When Fe4Ni5Al10 in I4/m is calculated with GGA-PBEsol, the ρ is 5.74 g cm⁻³, the E_hull (compound itself excluded from the hull) is 19 meV atom⁻¹ and the D(EF) is 0.48 per eV per atom.
When CaCu31 in Pm-3m (no spin) is calculated with r²SCAN, the ρ is 8.77 g cm⁻³, the atomization energy per atom is 3.80 eV/atom and the D(EF) is 0.319 per eV per atom.
We ran r²SCAN on MgCuGe in P4/nmm and found that its ρ is 5.45 g cm⁻³, its E_hull (compound itself excluded from the hull) is 7 meV atom⁻¹, its atomization energy per atom is 3.35 eV/atom and its D(EF) is 0.28 per eV per atom.
We ran r²SCAN+rVV10 on Rb3SbTe4 in I-43m, #217 and found that its ρ is 4.47 g cm⁻³, its E_hull (compound itself excluded from the hull) is 22 meV atom⁻¹ and its atomization energy per atom is 2.73 eV/atom.
We ran r²SCAN on Gd4HfN5 in R-3m and found that its ρ is 10.09 g cm⁻³, its E_hull (compound itself excluded from the hull) is 20 meV atom⁻¹, its atomization energy per atom is 6.46 eV/atom and its D(EF) is 0.14 per eV per atom.
We ran r²SCAN on anti-NiAs-type niobium(III) nitride and found that its ρ is 8.19 g cm⁻³, its atomization energy per atom is 6.74 eV/atom and its D(EF) is 0.308 per eV per atom. In experiments on NbN (cubic, Fm-3m), the density is 8.47 g/cm³ (298 K). In experiments on NbN (phase not stated), the cohesive energy is 7.51 eV per atom.
When NaY2Al7C7 in R3m is calculated with r²SCAN, the ρ is 3.54 g cm⁻³, the E_hull (compound itself excluded from the hull) is 56 meV atom⁻¹ and the atomization energy per atom is 5.49 eV/atom.
When GdZr7O15F in P1, #1 is calculated with PBE0, the ρ is 6.08 g cm⁻³ and the E_hull (compound itself excluded from the hull) is 39 meV atom⁻¹.
When MnAlSi in P4/nmm, #129 is calculated with GGA-PBEsol, the ρ is 5.10 g cm⁻³ and the E_hull (compound itself excluded from the hull) is -64 meV atom⁻¹.
When LiCaCuSnS4 in I-4 is calculated with r²SCAN+rVV10, the ρ is 3.45 g cm⁻³, the E_hull (compound itself excluded from the hull) is 82 meV atom⁻¹ and the atomization energy per atom is 4.07 eV/atom.
We ran r²SCAN+U on MoO3 in Pnma and found that its ρ is 4.57 g cm⁻³ and its E_hull (compound itself excluded from the hull) is 43 meV atom⁻¹. As measured, MoO3 (rhombic, Pnma) has a density of 4.7 g/cm³.
We ran r²SCAN+rVV10 on MoSeCl in P-1, #2 and found that its ρ is 5.54 g cm⁻³, its E_hull (compound itself excluded from the hull) is 33 meV atom⁻¹ and its atomization energy per atom is 4.28 eV/atom.
We ran rev-vdW-DF2 on ZrSnSe3 in R-3, #148 and found that its ρ is 5.35 g cm⁻³ and its E_hull (compound itself excluded from the hull) is 90 meV atom⁻¹.
We ran r²SCAN on BaSrTiO4 in P4/nmm, #129 and found that its ρ is 5.53 g cm⁻³, its E_hull (compound itself excluded from the hull) is 12 meV atom⁻¹ and its atomization energy per atom is 6.14 eV/atom.
We ran r²SCAN+rVV10 on MgInAsTe in P3m1, #156 and found that its ρ is 4.64 g cm⁻³, its E_hull (compound itself excluded from the hull) is 36 meV atom⁻¹ and its atomization energy per atom is 3.17 eV/atom.
We ran r²SCAN+rVV10 on BiHf7Si7BO32 in Pmm2, #25 and found that its ρ is 7.10 g cm⁻³, its E_hull (compound itself excluded from the hull) is 34 meV atom⁻¹ and its atomization energy per atom is 7.01 eV/atom.
When Hf3Cu2Ag in P4/nmm is calculated with r²SCAN, the ρ is 12.08 g cm⁻³, the atomization energy per atom is 5.02 eV/atom and the D(EF) is 0.633 per eV per atom.
We ran r²SCAN on ilmenite-type TiSnO3 in R-3, #148 and found that its ρ is 4.43 g cm⁻³ and its atomization energy per atom is 5.84 eV/atom.
We ran r²SCAN on Ga2SeO6 in P4_2/mnm, #136 and found that its ρ is 6.03 g cm⁻³, its E_hull (compound itself excluded from the hull) is 60 meV atom⁻¹ and its atomization energy per atom is 4.17 eV/atom.
We ran r²SCAN+rVV10 on Li2Mg5Ti3O5N3F2 in P4mm, #99 and found that its ρ is 3.99 g cm⁻³, its E_hull (compound itself excluded from the hull) is 42 meV atom⁻¹ and its D(EF) is 0.11 per eV per atom.
We ran r²SCAN on Nb5C2 in C2/c, #15 and found that its ρ is 7.83 g cm⁻³, its E_hull (compound itself excluded from the hull) is 89 meV atom⁻¹, its atomization energy per atom is 7.19 eV/atom and its D(EF) is 0.55 per eV per atom.
When Ba5Bi3O in I4/mcm, #140 is calculated with r²SCAN+rVV10, the ρ is 6.40 g cm⁻³, the E_hull (compound itself excluded from the hull) is 4 meV atom⁻¹ and the atomization energy per atom is 3.99 eV/atom.
We ran r²SCAN+rVV10 on Er2ScAs3 in Immm, #71 and found that its ρ is 7.46 g cm⁻³, its E_hull (compound itself excluded from the hull) is 15 meV atom⁻¹ and its D(EF) is 0.09 per eV per atom.
We ran r²SCAN on PmAl3 in R-3m and found that its ρ is 4.59 g cm⁻³, its E_hull (compound itself excluded from the hull) is 30 meV atom⁻¹ and its D(EF) is 0.36 per eV per atom.